Within DFT-r2SCAN, CaPd2Pt in R-3m is found to have a hyperbolic bandwidth of 0.00 eV and an avg. Im ε_inter for λ from 800 to 2500 nm of 46.